{"formula": "CdYPd", "sg": "P-62m", "xc": "r²SCAN", "DOS within ~0.2 eV of EF [states/eV per atom]": 0.702}
{"formula": "cubic HfO2", "sg": "Fm-3m, #225", "observed": "HfO2 (phase not stated): formation enthalpy = -271.5 kcal/mol (298 K)", "xc": "GGA-PBE", "remark": "doubtful", "formation energy from the elements [eV per atom]": -3.39}
{"formula": "Ti2CS", "sg": "P63/mmc", "case": "at 2 GPa", "observed": "Ti2CS (MAX phase, P63/mmc) at ambient pressure: band gap = 0 eV (a metal, no gap)", "xc": "revTPSS", "theoretical E_gap [eV]": 0.00}
{"formula": "Sr2RuNbO6", "sg": "P4/mmm, #123", "case": "(110) plane strained biaxially by -0.8%", "xc": "SevenNet-0 (machine-learned potential)", "E(ε) − E(0) [meV atom⁻¹]": 1.336, "average in-plane normal stress (+ tensile, − compressive) [GPa]": -2.034}